{"formula": "OsAl", "sg": "#221", "case": "unsupported (100) film with a thickness of 3.15 nm, made, 21 atomic planes, top and bottom surfaces terminated by aluminum", "xc": "RPBE on rescaled r²SCAN geometries", "remark": "this method missed its lab check on elements' work functions", "workfunction ϕ [eV]": 3.01}
{"formula": "cubic yttrium oxide", "sg": "#206", "case": "complex of substitutional N on the O site and substitutional Si on the Y site, charge +2, on the Y site with 6 O at 2.25 to 2.33 Å, atom: Si with 3 O at 1.67 to 1.68 Å and 1 N at 1.74 Å, part of the defect", "xc": "r2SCAN", "QTAIM atomic charge of Si in the ground state [e]": 3.14}
{"formula": "In-Zn-O in the amorphous phase (In:Zn at. ratio 1:5)", "case": "Zn atom (bonded to 5 O at 2.00 to 2.10 Å), non-defective cell, melt-quench realization 5", "xc": "LAK on r²SCAN geometries", "remark": "such values missed their lab check; a learned potential made the glass", "nuclear quadrupole coupling constant C_Q of ⁶⁷Zn [MHz]": 7.2}
{"formula": "HfZrO4", "sg": "Pc", "case": "C on O's site next to Ta on Hf's site, polar orthorhombic phase, Hf and Zr in alternate (001) planes, charge +3, on the O site with 2 Hf at 2.04 to 2.13 Å and 1 Zr at 2.17 Å, atom: C with 2 O at 1.49 to 1.51 Å, 1 Ta at 2.04 Å and 1 Hf at 2.29 Å, part of the defect", "xc": "r2SCAN", "QTAIM atomic charge of C in the ground state [e]": 0.04}
{"formula": "gaseous OF", "case": "name: oxygen monofluoride", "xc": "G0W0@ωB97X-D3(BJ)//ωB97X-D3(BJ)", "remark": "not checked against measurements", "negative of the energy of occupied level 1 relative to vacuum, counted from the highest, degenerate levels grouped [eV]": 13.0, "negative of the energy of occupied level 2 relative to vacuum, counted from the highest, degenerate levels grouped [eV]": 13.7, "negative of the energy of occupied level 3 relative to vacuum, counted from the highest, degenerate levels grouped [eV]": 15.0, "negative of the energy of occupied level 4 relative to vacuum, counted from the highest, degenerate levels grouped [eV]": 17.8, "negative of the energy of occupied level 5 relative to vacuum, counted from the highest, degenerate levels grouped [eV]": 18.9, "negative of the energy of occupied level 6 relative to vacuum, counted from the highest, degenerate levels grouped [eV]": 19.6}
{"formula": "A-type lanthanum oxide", "case": "substitutional Bi on the La site, total magnetic moment 0 μB for q = +2 and 1 μB for q = +1", "xc": "DD-r²SCAN", "remark": "one charge is never the lowest (negative U); such values missed their lab check", "vertical emission energy for radiative capture of an electron by the defect in charge state +2 [eV]": 2.05, "vertical excitation energy from the defect level to the CBM, initial charge state +1 [eV]": 5.76}
{"formula": "the gas-phase protolysis SiF(NH2)3 + NH3 → Si(NH2)4 + HF", "xc": "ωB97M-V//ωB97X-D3(BJ)", "remark": "this method missed its lab check on activation energies; the saddle lies below the separated products; part of the path wasn't followed, so the barrier may be higher", "enthalpic barrier at 298 K from infinitely separated reactants along the singlet reaction path [kJ/mol]": 91.9}
{"formula": "hydroxylated m-HfO2(-111) slab with 2.3 singly coordinated and 2.3 bridge-bonded OH groups per nm² of surface", "case": "C atom (bonded to 4 C; one of 2 alike) of intact adsorbed 2,2,6,6-tetramethyl-3,5-heptanedione (enol), surface concentration Γ = 0.57 nm⁻²", "xc": "HSE06 ΔSCF on r²SCAN+rVV10 geometries", "remark": "not checked against measurements; at best metastable, as a reacted form is lower", "core-level C 1s binding-energy shift (relative to C bonded to 4 C in gaseous Hthd, a mean over 2 such atoms) [eV]": 0.01}
{"formula": "the reaction Zr(CH3O)(MeCp)2* → Zr(CH3O)(MeCp)* + (MeCp)* on Al-terminated D023-ZrAl3(110)", "xc": "harmonic transition-state theory on optB88-vdW//rev-vdW-DF2", "remark": "the same calculation in rev-vdW-DF2 missed its lab check on barriers; the barrier may be far too high, as the path may not begin at the reactant's lowest pose; no saddle was found on the path", "log10 of the rate constant of the forward reaction in s⁻¹ at 200 °C": 6.7, "log10 of the rate constant of the forward reaction in s⁻¹ at 300 °C": 8.1, "log10 of the rate constant of the forward reaction in s⁻¹ at 400 °C": 9.0, "base-10 logarithm of the per-site reverse rate constant in s⁻¹ at 300 °C and unit coverages": 5.6}
{"formula": "tungsten interstitial in amorphous Si2N2O", "case": "in charge state +3, E_F = (E_VBM + E_CBM)/2, averaged over the most favourable site per cell", "xc": "r²SCAN+rVV10 on r²SCAN geometries", "remark": "not checked against measurements; a learned potential made the glass; the guest binds to a flaw of the glass in some cells", "solution energy referenced to bulk W [eV]": 7.07, "solution energy relative to a free W atom [eV]": -1.28}
{"formula": "α-alumina", "case": "complex of substitutional C on the Al site and substitutional Zr on the Al site, charge -1, spin 1/2, about C1 symmetry, nucleus: Al with 6 O at 1.81 to 1.97 Å, 2.68 Å from the atom with the most spin", "xc": "HSE06", "remark": "this charge is never the stable one; the isotropic part lacks core polarization", "smallest-magnitude principal value of the ²⁷Al hyperfine tensor [MHz]": 56.5, "intermediate-magnitude principal value of the ²⁷Al hyperfine tensor [MHz]": 56.9, "largest-magnitude principal value of the ²⁷Al hyperfine tensor [MHz]": 65.5}
{"formula": "interstitial-type H defect near the interface of an orthorhombic Hf0.5Zr0.5O2(100) layer on non-crystalline SiO2", "case": "2.3 Å from interface 1 on the orthorhombic Hf0.5Zr0.5O2 side, q = +1: bonded to 1 O, q = -1: bonded to 1 Si", "xc": "r2SCAN", "remark": "one site in one model; its depth differs with its charge; the same calculation in HSE06 missed its lab check", "Fermi energy, from the orthorhombic Hf0.5Zr0.5O2 VBM, at which charge states +1 and -1 are equally stable [eV]": 2.65}
{"formula": "SiO2(101) surface (α-cristobalite) bearing 4.9 OH/nm² as single silanols", "case": "reaction O-Mn(EtCp)* + H2O → O-Mn(OH)* + EtCpH (co-reactant's ligand exchange; following O-H* + Mn(EtCp)2 → O-Mn(EtCp)* + EtCpH; the grafted Mn is bonded to one O and one OH of the surface), periodic surface cell, 1.63 nm²", "xc": "ωB97M-V//r²SCAN+rVV10", "remark": "r2SCAN+rVV10 missed its lab check on barriers", "activation energy from the adsorbed state [eV]": 0.92, "apparent activation energy (TS relative to the separated reactants) [eV]": 0.12, "reverse barrier height with respect to the products in their adsorbed state [eV]": 0.74, "E_a,overall incl. desorption (largest energy increase from any state to a later one) [eV]": 1.00}
{"formula": "Si4O5N2 in the amorphous state", "case": "reaction Si-N + H2 → Si-H + H-N of one molecule with one Si-N bond, one representative scissile bond of 1.74 Å making angles of 115° and 126° at N, first shells: 2 O and 2 N around the attacked Si, 3 Si around the leaving N", "xc": "r²SCAN on r²SCAN+rVV10 geometries", "remark": "not checked against measurements; a learned potential made the glass", "reactant complex energy with respect to the isolated molecule and the empty glass [eV]": 0.12}
{"formula": "gas-phase dissociation LaH(OEt)2 → La(OEt)2 + H", "xc": "PBE0-D3(BJ)//ωB97X-D3(BJ)", "remark": "not checked against measurements", "BDE(0 K) [eV]": 2.64}
{"formula": "diffusion of the interstitial C along the coincidence interface of IrAl(110) with Ta-terminated WC-type TaN(0001)", "case": "surface cell ratio 9:16, misorientation 5.9°, ε1 = -0.4% and ε2 = -4.2% in TaN", "xc": "r2SCAN", "remark": "this method missed its lab check; an idealized interface", "migration activation energy E_a,m parallel to [001] [eV]": 2.43, "migration activation energy E_a,m parallel to [1-10] [eV]": 2.43, "lowest-direction migration energy relative to bulk [eV]": 2.20, "migration barrier in the easiest direction minus the bulk's, plus the segregation energy [eV]": -2.01}
{"formula": "MoCl5 adsorbed on Si-terminated Mo3Si(110) precovered with 7.4 Cl per nm²", "case": "1.35 nm² cell", "xc": "rev-vdW-DF2", "remark": "a rough estimate, and no saddle; the path's top lies elsewhere", "energy for the molecule to squeeze through the adlayer, with the gas-phase molecule as zero [eV]": 1.40}
{"formula": "bare Ag(111) surface", "case": "ordered monolayer of the phosphonic acid C18H39O3P (R-PO(OH)2 → RPO3* + H2, R = octadecyl), Γ = 3.47 molecules nm⁻², 1/cell", "xc": "rev-vdW-DF2", "remark": "this kind of calculation missed its lab check; such tilts were far too large", "cant angle of the chains from the surface normal [degrees]": 50}
{"formula": "bixbyite indium oxide", "sg": "#206", "case": "substitutional Au on the In site, charge +1, spin 1/2, on the In site with 6 O at a mean 2.18 Å, about Ci symmetry, nucleus: In with 6 O at 2.13 to 2.23 Å, 3.87 Å from the atom with the most spin, mean of 2 alike", "xc": "PBEsol on HSE06 geometries", "remark": "this charge is never the stable one; the sign means little, as η is near 1", "¹¹⁵In nuclear quadrupole coupling constant [MHz]": -106}
{"formula": "a shorted capacitor of polar (Pca21) Hf0.5Zr0.5O2 (001) between O-ended IrO2(100) electrodes", "case": "8 cation planes thick, ordered alloy, rutile IrO2 strained to fit the film, abrupt single-domain model, polarization counted from cubic fluorite, with 1/2 O removed for each outermost cation at its top interface, polarized toward the top interface, at the interface that the polarization points away from", "xc": "r²SCAN+rVV10", "remark": "not checked against measurements; an electrode reconstructed; the film became distorted at an interface; the film reconstructed here", "N_contacts/A for Hf(film)–Ir(electrode) [per nm²]": 6.3, "smallest interatomic separation between film-side Hf and electrode-side Ir [Å]": 3.05, "⟨d⟩ of Hf(film)–Ir(electrode) contacts [Å]": 3.22}
{"formula": "ABC-type thermal ALD of Pt on Pt(111) (A = Pt(CH3)2(CO)2, B = O2, C = H2)", "case": "doses: 10 Pa for 2 s then 100 Pa for 10 s then 100 Pa for 10 s, with 5 s purges", "xc": "a mean-field microkinetic model on r²SCAN+rVV10//rev-vdW-DF2 (worse than guessing on published processes)", "remark": "this model missed its lab check; the model has no sink for the precursor's carbon, so any that stays limits growth; no sign that the precursor is stable; saturation is unsure, as dense layers rebuild the surface", "upper temperature limit of the ALD window (scanned from 50 to 400 °C) [°C]": 400}
{"formula": "the gas-phase reaction MoO2(acac)2 + cyclo[NHSiH2NHSiH2] → MoO2(cyclo[NSiH2NHSiH2])(acac) + Hacac", "case": "second reactant: a molecular model of a silazane ring of two Si; surface modeled: silicon nitride; Hacac: acetylacetone (enol), acac: acetylacetonate", "xc": "PW6B95-D3(BJ)//ωB97X-D3(BJ) (ωB97X-V for some structures)", "remark": "not checked against measurements; the saddle lies below the separated products; a structure keeps a stray imaginary mode", "enthalpic barrier at 298 K from infinitely separated reactants along the singlet reaction path [kJ/mol]": 11.2}
{"formula": "Si(111), with one OH on each top Si atom", "case": "ordered monolayer of the aminosilane C14H16F17NSi (O-H* + R-SiMe2(NMe2) → O-SiMe2R* + HNMe2, R = 1H,1H,2H,2H-perfluorodecyl)", "xc": "optB88-vdW on rev-vdW-DF2 geometries", "remark": "not checked against measurements; a small difference, which magnifies errors", "incremental reaction energy per added molecule (2.23 → 2.61 nm⁻², negative if exothermic) [eV]": -1.3, "incremental reaction energy per added molecule (2.61 → 3.13 nm⁻², negative if exothermic) [eV]": -0.1}
{"formula": "HfSiO4", "sg": "I41/amd", "case": "Y on Hf's site next to a vacancy of O, charge 0, spin 1/2, about Cs symmetry, nucleus: O with 1 Si at 1.62 Å, 1 Hf at 2.11 Å and 1 Y at 2.33 Å, 3.5 Å from the atom with the most spin, mean of 2 alike", "xc": "r²SCAN on HSE06 geometries", "remark": "this charge is never the stable one", "¹⁷O quadrupolar coupling constant C_Q [MHz]": -3.08, "spin density integrated over the atom's Voronoi cell [electrons]": 0.019}